Ag3Sn (Pmmn), D0a structure, axes b < c < a, in shear on (010) along [100], other stresses relaxed by r²SCAN => minimum phonon frequency over q-points commensurate with a small supercell at a shear strain of 10.5% (excluding acoustic modes at Γ, imaginary given as negative) 1.43 THz